DFT results

crystal  space group  functional  compression modulus [GPa]  experimental value
rock-salt NaBr  Fm-3m  revPBE  16  bulk modulus = 20 GPa (298 K)
hcp Zn  P63/mmc  RPBE, Reuss's bound, as under hydrostatic pressure  46  bulk modulus = 60 GPa
Fe3Si  Fm-3m  rev-vdW-DF2  226  -
TlCl  Pm-3m  rev-vdW-DF2  27  bulk modulus = 24 GPa (adiabatic)